Simulation summary

Interstitial carbon in β-Si3N4 (charge -1, Cs symmetry, atom: the defect's C, with 1 N and 3 Si as neighbours) was studied in HSE06 at r²SCAN's lattice, where its ωE (stiffest axis, all other atoms clamped) equals 904 cm-1.
A defect pair of interstitial copper and a carbon dopant on a silicon site in alpha-quartz SiO2 (charge +2, C1 symmetry, atom: the defect's C, with 3 O as neighbours) was studied in r2SCAN meta-GGA, where its ωE (stiffest axis, all other atoms clamped) equals 1318 cm-1, its second-highest vibrational wavenumber from the single-atom partial Hessian (all other atoms frozen) equals 1241 cm-1 and its Einstein-oscillator wavenumber ν̃_E for one atom vibrating along its axis of smallest force constant in an otherwise rigid lattice equals 653 cm-1.